Computed values

Q: What does DFT (PBE) give for hexagonal La3Mn4Ni9B2 in P6/mmm?
A: The mean atomic volume is 14.3 Å3/atom.

Task: estimate the PET-MAD-S 1.6 (machine-learned potential) result for cubic SiSn in Fm-3m.
Answer: ΔEf 0.46 eV per atom

Q: What does r2SCAN meta-GGA give for orthorhombic TaWMo2P4 in Amm2 (+2% biaxial strain in the (001) plane)?
A: The longest P–X distance (X = first-shell neighbor) is 2.534 angstrom and the out-of-plane strain normal to (001) is -1.536 %.

Task: estimate the Stillinger-Weber (force field) result for rhombohedral Cd2Hg5Se7 in R3m.
Answer: C44 19.67 GPa, Hill-averaged Poisson ratio 0.316, speed of sound (longitudinal, polycrystalline) 3.286 km s⁻¹, vt (polycrystal) 1.706 km s⁻¹ and elastic-constant Debye temperature TD 187.1 K

Task: estimate the DFT (PBEsol) result for RuPtCuAl3 in Pmmm.
Answer: mean atomic volume 15.9 Å3/atom

Task: estimate the PET-MAD-S 1.6 (machine-learned potential) result for HfWO5 in I4mm.
Answer: mean atomic volume 19.1 Å3/atom

Q: What does DFT-LDA give for HfMoS4 in P-6m2 (remark: doubtful)?
A: The N(E) within ~0.2 eV of EF is 0.150 states/eV per atom.

Q: What does LDA+SOC give for HfMo3N4 in P-3m1 (remark: doubtful: it includes the strain energy of another functional's geometry)?
A: The ΔEf is -0.99 eV per atom.